Within SCAN+rVV10, AuIn2SnBi [P3m1] is found to have a calculated band gap of 0.00 eV.
Within PBEsol, PdPt [Amm2, #38] (cell parameters taken from NiPt) is found to have a calculated band gap of 0.00 eV.
In4SeS [Amm2] was studied in HSE06, where its calculated band gap equals 0.00 eV.
geikielite (MgTiO3) [R-3] (R-3 order with 25% unlike pairs) was studied in rSCAN, where its calculated band gap equals 4.04 eV. Experiment gives MgTiO3 (geikielite, R-3) a band gap of 3.7 eV.